| formula | space group | system | method | result |
|---|---|---|---|---|
| cubic GaP | - | bands: hse06, direction: fastest, kelvin: 300, field: 100, length: 50 | ensemble Monte Carlo (on r2SCAN's valleys corrected by HSE06) | peak electron drift velocity 1.03 10⁷ cm/s; field E at which electron v_d reaches 90% of v_max 58 kV/cm; drop in electron drift velocity from its peak to its value at twice the peak field 13 %; drift velocity of electrons in an electric field of 100 kV/cm 1.03 10⁷ cm/s; electron ⟨E⟩ at 100 kV/cm 0.187 eV; average electron velocity over the first 50 nm at 100 kV/cm 1.16 10⁷ cm/s |
| cubic Ta3V2SiC | No. 227 | - | GGA-PBEsol | net magnetic moment μ 0.00 Bohr magnetons per atom |
| orthorhombic Sb4SeS5 | No. 31 | carriers: electrons | HSE06 with spin-orbit coupling where it matters, over all directions | average electron effective mass 0.46 m0 |
| HgGa2SiP4 | I-42m | temperature: 300, grain: 50 | HSE | κ_L along the highest-κ_L direction (BTE, HSE06, 300 K) 15.57 W/mK; average isotopically pure lattice thermal conductivity at 300 K (BTE, HSE06) 15.03 W/mK; 4-phonon scattering normalised by total scattering for heat-transporting modes at 300 K (phonon Boltzmann equation, HSE06 hybrid DFT) 16.7 %; phonon mean free path at which the normalized cumulative κ_L reaches 0.5 (BTE with HSE06, T = 300 K) 403.2 nm; HSE06 lattice thermal conductivity in the a direction at 300 K from the phonon BTE 15.57 W/mK; HSE06-BTE κ_l ∥ b at 300 K 15.57 W/mK |